Crystal & Symmetry & Theory & Result \\
\hline
V & Fddd, #70 & PBEsol & DOS within ~0.2 eV of E$_F$ 1.298 states/eV per atom; ⟨v$_F$⟩ 4.025 10⁵ m/s \\
Hf$_2$Cr$_3$Pt & R$\bar{3}$m, #166 & mBEEF & DOS within ~0.2 eV of E$_F$ 1.095 states/eV per atom \\
HfAu & Pmma, #51 & PBEsol & DOS within ~0.2 eV of E$_F$ 0.999 states/eV per atom; ⟨v$_F$⟩ 3.533 10⁵ m/s; direction-averaged ω$_p$ 4.867 eV; direction-averaged ρλ 9.581 10⁻¹⁶ Ω m² \\
Pt5Al & Cmmm & LDA & DOS within ~0.2 eV of E$_F$ 0.825 states/eV per atom \\